Computed values

According to TASK on r2SCAN geometries, silicon-doped AlP (F-43m) with a dopant concentration of 3.8×10²⁰ atoms/cm³ (1.56% of the aluminum replaced) (periodic array of neutral dopants, at the undoped r2SCAN lattice, no spin-orbit coupling) (remark: not checked against measurements) has a band velocity renormalization v/v$_{undoped}$ at the Fermi surface (corrected for Brillouin-zone folding) of 0.97, a fraction of spectral weight remaining in the unfolded band at the Fermi surface (FS) of 94 %, a contribution of silicon orbitals to the band on the Fermi surface (FS) of 4.4 % and a projected weight of the undoped band on the atom to be replaced, at the Fermi surface of 0.8 %. According to r²SCAN, cubic SrTiO$_{3}$ (Pm-3m) doped with Sb on 6.25% of the Ti sites (1.0×10²¹ cm⁻³) (periodic array of neutral dopants, at the undoped r2SCAN lattice, no spin-orbit coupling) (remark: not checked against measurements; forms that distort the whole host were lower) has a band velocity renormalization v/v$_{undoped}$ at the Fermi surface (corrected for Brillouin-zone folding) of 0.95, a fraction of spectral weight remaining in the unfolded band at the Fermi surface (FS) of 87 %, a contribution of antimony orbitals to the band on the Fermi surface (FS) of 0.2 % and a projected weight of the undoped band on the atom to be replaced, at the Fermi surface of 6.1 %. At the TASK on r2SCAN geometries level, ZnTe (F-43m) with P on 6.25% of the Te sites (1.1×10²¹ cm⁻³) (periodic array of neutral dopants, at the undoped r2SCAN+rVV10 lattice, no spin-orbit coupling) (remark: not checked against measurements) shows a band velocity renormalization v/v$_{undoped}$ at the Fermi surface (corrected for Brillouin-zone folding) of 0.97, a fraction of spectral weight remaining in the unfolded band at the Fermi surface (FS) of 94 %, a contribution of phosphorus orbitals to the band on the Fermi surface (FS) of 6.5 % and a projected weight of the undoped band on the atom to be replaced, at the Fermi surface of 5.1 %. At the TASK on r2SCAN geometries level, O-doped InN (P63mc, 2.78% of N sites substituted, 8.9×10²⁰ cm⁻³) (periodic array of neutral dopants, at the undoped r2SCAN lattice, no spin-orbit coupling) (remark: not checked against measurements) shows a band velocity renormalization v/v$_{undoped}$ at the Fermi surface (corrected for Brillouin-zone folding) of 0.99, a fraction of spectral weight remaining in the unfolded band at the Fermi surface (FS) of 98 %, a contribution of oxygen orbitals to the band on the Fermi surface (FS) of 1.6 % and a projected weight of the undoped band on the atom to be replaced, at the Fermi surface of 1.7 %. According to LAK on r2SCAN geometries, InAs (F-43m) with Hg on 1.56% of the In sites (2.8×10²⁰ cm⁻³) (periodic array of neutral dopants, at the undoped r2SCAN+rVV10 lattice, no spin-orbit coupling) (remark: not checked against measurements) has a band velocity renormalization v/v$_{undoped}$ at the Fermi surface (corrected for Brillouin-zone folding) of 0.94, a fraction of spectral weight remaining in the unfolded band at the Fermi surface (FS) of 85 %, a contribution of mercury orbitals to the band on the Fermi surface (FS) of 3.8 % and a projected weight of the undoped band on the atom to be replaced, at the Fermi surface of 0.4 %. According to HSE06 on r2SCAN geometries, GaAlAs$_{2}$:C (P-4m2, 12.5% of Al sites, [C] = 1.4×10²¹ cm⁻³) (ordered alloy, periodic array of neutral dopants, at the undoped r2SCAN lattice, no spin-orbit coupling) (remark: not checked against measurements) has a conduction band velocity renormalization v/v$_{undoped}$ at the nominal Fermi level for one electron per dopant (corrected for Brillouin-zone folding) of 0.87, a Bloch character of the unfolded conduction band at the filling level for one electron per dopant atom of 67 %, a proportion of conduction-band wavefunction weight on C sites at E$_{F}$ assuming one electron per dopant of 7.8 % and a fraction of the conduction band on the replaced host atom prior to doping, at the filling level for one electron per dopant of 1.4 %. According to LAK on r2SCAN geometries, rutile-phase GeO2 (space group P42/mnm) with 2.08% of the Ge atoms replaced by Ce (7.5×10²⁰ cm⁻³) (periodic array of neutral dopants, undoped r2SCAN lattice, site symmetry mmm, no SOC) (remark: not checked against measurements; another form is close in energy, and other methods may prefer it) has a conduction band velocity renormalization v/v$_{undoped}$ at the nominal Fermi level for one electron per dopant (corrected for Brillouin-zone folding) of 0.96, a Bloch character of the unfolded conduction band at the filling level for one electron per dopant atom of 86 %, a proportion of conduction-band wavefunction weight on Ce sites at E$_{F}$ assuming one electron per dopant of 3.4 % and a fraction of the conduction band on the replaced host atom prior to doping, at the filling level for one electron per dopant of 1.2 %. At the LAK on r2SCAN geometries level, GaAlAs$_{2}$:Be (P-4m2, [Be] = 3.4×10²⁰ cm⁻³, 3.12% of Al sites) (ordered alloy, periodic array of neutral dopants, at the undoped r2SCAN lattice, no spin-orbit coupling) (remark: not checked against measurements) shows a band velocity renormalization v/v$_{undoped}$ at the Fermi surface (corrected for Brillouin-zone folding) of 0.99, a fraction of spectral weight remaining in the unfolded band at the Fermi surface (FS) of 97 %, a contribution of beryllium orbitals to the band on the Fermi surface (FS) of 0.6 % and a projected weight of the undoped band on the atom to be replaced, at the Fermi surface of 0.3 %. According to r2SCAN on r2SCAN+rVV10 geometries, 2H-MoSe2 (P63/mmc) with O on 1% of the Se sites (3.2×10²⁰ cm⁻³) (bulk layered crystal, periodic array of neutral dopants, at the undoped r2SCAN+rVV10 lattice, no spin-orbit coupling) (remark: not checked against measurements) has a conduction band velocity renormalization v/v$_{undoped}$ at the nominal Fermi level for one electron per dopant (corrected for Brillouin-zone folding) of 0.96, a Bloch character of the unfolded conduction band at the filling level for one electron per dopant atom of 97 %, a proportion of conduction-band wavefunction weight on O sites at E$_{F}$ assuming one electron per dopant of 0.3 % and a fraction of the conduction band on the replaced host atom prior to doping, at the filling level for one electron per dopant of 0.2 %. According to TASK on r2SCAN geometries, In2O3 (Ia-3) with P on 6.25% of the In sites (1.9×10²¹ cm⁻³) (periodic array of neutral dopants, site beside 6 O, at the undoped r2SCAN lattice, site symmetry 2, no spin-orbit coupling) (remark: not checked against measurements; the host is distorted throughout the cell) has a band velocity renormalization v/v$_{undoped}$ at the Fermi surface (corrected for Brillouin-zone folding) of 0.97, a fraction of spectral weight remaining in the unfolded band at the Fermi surface (FS) of 72 %, a contribution of phosphorus orbitals to the band on the Fermi surface (FS) of 0.9 % and a projected weight of the undoped band on the atom to be replaced, at the Fermi surface of 3.3 %. At the r²SCAN level, S-doped AlN (P63mc, 2.78% of N sites substituted, 1.3×10²¹ cm⁻³) (periodic array of neutral dopants, at the undoped r2SCAN lattice, site symmetry m, no spin-orbit coupling) (remark: not checked against measurements) shows a conduction band velocity renormalization v/v$_{undoped}$ at the nominal Fermi level for one electron per dopant (corrected for Brillouin-zone folding) of 0.94, a Bloch character of the unfolded conduction band at the filling level for one electron per dopant atom of 84 %, a proportion of conduction-band wavefunction weight on S sites at E$_{F}$ assuming one electron per dopant of 2.8 % and a fraction of the conduction band on the replaced host atom prior to doping, at the filling level for one electron per dopant of 1.0 %. At the TASK on r2SCAN geometries level, monoclinic β-Ga$_{2}$O$_{3}$ (C2/m) with 8.33% of the Ga atoms replaced by Ta (3.2×10²¹ cm⁻³) (periodic array of neutral dopants, site beside 6 O, at the undoped r2SCAN lattice, site symmetry m, no spin-orbit coupling) (remark: not checked against measurements; dopant states pin the Fermi level, so the carrier count is an estimate) shows a band velocity relative to the undoped band's (corrected for the array's band folding, conduction band, at the level that 0.5 electrons per dopant would reach) of 0.95, a spectral weight kept by the unfolded band (conduction band, at the level that 0.5 electrons per dopant would reach) of 86 %, a share of the band on Ta (conduction band, at the level that 0.5 electrons per dopant would reach) of 7.3 % and a share of the band on the replaced atom before doping (conduction band, at the level that 0.5 electrons per dopant would reach) of 4.2 %. At the r²SCAN level, crystalline BP (F-43m) containing 3.12 Mg_B impurities per hundred B sites (1.3×10²¹ cm⁻³) (periodic array of neutral dopants, at the undoped r2SCAN lattice, no spin-orbit coupling) (remark: not checked against measurements; its carriers are neither clearly free nor bound) shows a valence-band velocity renormalisation factor relative to the pristine band, unfolded, at one hole per dopant of 0.82, a spectral weight kept by the valence band after unfolding, at the nominal E$_{F}$ for one hole per dopant of 53 %, a fraction of valence-band states on Mg at the Fermi energy set by one hole per dopant of 3.3 % and a fraction of undoped valence-band states on the atom that the dopant replaces, at E$_{F}$ for one hole per dopant of 1.4 %. According to HSE06 on r2SCAN geometries, Ge-doped AlN (P63mc, 2.78% of Al sites substituted, 1.3×10²¹ cm⁻³) (periodic array of neutral dopants, at the undoped r2SCAN lattice, no spin-orbit coupling) (remark: not checked against measurements) has a conduction band velocity renormalization v/v$_{undoped}$ at the nominal Fermi level for one electron per dopant (corrected for Brillouin-zone folding) of 0.93, a Bloch character of the unfolded conduction band at the filling level for one electron per dopant atom of 70 %, a proportion of conduction-band wavefunction weight on Ge sites at E$_{F}$ assuming one electron per dopant of 15 % and a fraction of the conduction band on the replaced host atom prior to doping, at the filling level for one electron per dopant of 2.0 %. At the TASK on r2SCAN geometries level, AlAs (F-43m) with S on 6.25% of the As sites (1.4×10²¹ cm⁻³) (periodic array of neutral dopants, at the undoped r2SCAN lattice, no spin-orbit coupling) (remark: not checked against measurements) shows a band velocity renormalization v/v$_{undoped}$ at the Fermi surface (corrected for Brillouin-zone folding) of 1.03, a fraction of spectral weight remaining in the unfolded band at the Fermi surface (FS) of 96 %, a contribution of sulfur orbitals to the band on the Fermi surface (FS) of 4.9 % and a projected weight of the undoped band on the atom to be replaced, at the Fermi surface of 2.4 %. According to HSE06 on r2SCAN geometries, Zn$_{2}$SnO$_{4}$ (P$_{4122}$) doped to 1.5×10²¹ cm⁻³ with Cl on the O sublattice (3.12% of sites) (periodic array of neutral dopants, site beside 3 Zn and 1 Sn, at the undoped r2SCAN lattice, site symmetry 1, no spin-orbit coupling) (remark: not checked against measurements) has a band velocity renormalization v/v$_{undoped}$ at the Fermi surface (corrected for Brillouin-zone folding) of 1.01, a fraction of spectral weight remaining in the unfolded band at the Fermi surface (FS) of 96 %, a contribution of chlorine orbitals to the band on the Fermi surface (FS) of 2.0 % and a projected weight of the undoped band on the atom to be replaced, at the Fermi surface of 1.6 %. According to TASK on r2SCAN geometries, GaAlAs$_{2}$:Cd (P-4m2, [Cd] = 6.8×10²⁰ cm⁻³, 6.25% of Ga sites) (ordered alloy, periodic array of neutral dopants, at the undoped r2SCAN lattice, no spin-orbit coupling) (remark: not checked against measurements) has a band velocity renormalization v/v$_{undoped}$ at the Fermi surface (corrected for Brillouin-zone folding) of 0.93, a fraction of spectral weight remaining in the unfolded band at the Fermi surface (FS) of 85 %, a contribution of cadmium orbitals to the band on the Fermi surface (FS) of 4.4 % and a projected weight of the undoped band on the atom to be replaced, at the Fermi surface of 0.9 %. According to LAK on r2SCAN geometries, wurtzite CdS, space group P6₃mc (No. 186), doped with Br at 1.39% of the S sites (2.8×10^20 cm^-3) (periodic array of neutral dopants, at the undoped r2SCAN+rVV10 lattice, no spin-orbit coupling) (remark: not checked against measurements) has a band velocity renormalization v/v$_{undoped}$ at the Fermi surface (corrected for Brillouin-zone folding) of 0.99, a fraction of spectral weight remaining in the unfolded band at the Fermi surface (FS) of 99 %, a contribution of bromine orbitals to the band on the Fermi surface (FS) of 0.7 % and a projected weight of the undoped band on the atom to be replaced, at the Fermi surface of 0.7 %. According to TASK on r2SCAN geometries, AlAs (F-43m) with Se on 3.12% of the As sites (6.8×10²⁰ cm⁻³) (periodic array of neutral dopants, at the undoped r2SCAN lattice, no spin-orbit coupling) (remark: not checked against measurements) has a band velocity renormalization v/v$_{undoped}$ at the Fermi surface (corrected for Brillouin-zone folding) of 1.01, a fraction of spectral weight remaining in the unfolded band at the Fermi surface (FS) of 92 %, a contribution of selenium orbitals to the band on the Fermi surface (FS) of 3.4 % and a projected weight of the undoped band on the atom to be replaced, at the Fermi surface of 1.4 %. At the TASK on r2SCAN geometries level, AlN (P63mc) with Si on 2.78% of the Al sites (1.3×10²¹ cm⁻³) (periodic array of neutral dopants, at the undoped r2SCAN lattice, site symmetry m, no spin-orbit coupling) (remark: not checked against measurements; another form is close in energy, and other methods may prefer it) shows a conduction band velocity renormalization v/v$_{undoped}$ at the nominal Fermi level for one electron per dopant (corrected for Brillouin-zone folding) of 0.95, a Bloch character of the unfolded conduction band at the filling level for one electron per dopant atom of 84 %, a proportion of conduction-band wavefunction weight on Si sites at E$_{F}$ assuming one electron per dopant of 7.3 % and a fraction of the conduction band on the replaced host atom prior to doping, at the filling level for one electron per dopant of 1.8 %. At the TASK on r2SCAN geometries level, crystalline GaAs (F-43m) containing 6.25 P_As impurities per hundred As sites (1.4×10²¹ cm⁻³) (periodic array of neutral dopants, at the undoped r2SCAN lattice, no spin-orbit coupling) (remark: not checked against measurements) shows a conduction band velocity renormalization v/v$_{undoped}$ at the nominal Fermi level for one electron per dopant (corrected for Brillouin-zone folding) of 0.99, a Bloch character of the unfolded conduction band at the filling level for one electron per dopant atom of 99 %, a proportion of conduction-band wavefunction weight on P sites at E$_{F}$ assuming one electron per dopant of 3.3 % and a fraction of the conduction band on the replaced host atom prior to doping, at the filling level for one electron per dopant of 2.4 %. At the TASK on r2SCAN geometries level, In$_{2}$O$_{3}$:Si (Ia-3, [Si] = 4.8×10²⁰ cm⁻³, 1.56% of In sites) (periodic array of neutral dopants, site beside 6 O, at the undoped r2SCAN lattice, site symmetry -3, no spin-orbit coupling) (remark: not checked against measurements; another form is close in energy, and other methods may prefer it) shows a band velocity renormalization v/v$_{undoped}$ at the Fermi surface (corrected for Brillouin-zone folding) of 1, a fraction of spectral weight remaining in the unfolded band at the Fermi surface (FS) of 99 %, a contribution of silicon orbitals to the band on the Fermi surface (FS) of 0.4 % and a projected weight of the undoped band on the atom to be replaced, at the Fermi surface of 0.9 %. At the HSE06 on r2SCAN geometries level, wurtzite CdSe, space group P6₃mc (No. 186), doped with Cl at 2.78% of the Se sites (4.9×10^20 cm^-3) (periodic array of neutral dopants, at the undoped r2SCAN+rVV10 lattice, no spin-orbit coupling) (remark: not checked against measurements) shows a band velocity renormalization v/v$_{undoped}$ at the Fermi surface (corrected for Brillouin-zone folding) of 0.99, a fraction of spectral weight remaining in the unfolded band at the Fermi surface (FS) of 97 %, a contribution of chlorine orbitals to the band on the Fermi surface (FS) of 1.5 % and a projected weight of the undoped band on the atom to be replaced, at the Fermi surface of 1.5 %. According to LAK on r2SCAN geometries, tin-doped GaAs (F-43m) with a dopant concentration of 3.4×10²⁰ atoms/cm³ (1.56% of the arsenic replaced) (periodic array of neutral dopants, at the undoped r2SCAN lattice, no spin-orbit coupling) (remark: not checked against measurements; its carriers are neither clearly free nor bound) has a valence-band velocity renormalisation factor relative to the pristine band, unfolded, at one hole per dopant of 0.84, a spectral weight kept by the valence band after unfolding, at the nominal E$_{F}$ for one hole per dopant of 56 %, a fraction of valence-band states on Sn at the Fermi energy set by one hole per dopant of 16 % and a fraction of undoped valence-band states on the atom that the dopant replaces, at E$_{F}$ for one hole per dopant of 1.1 %.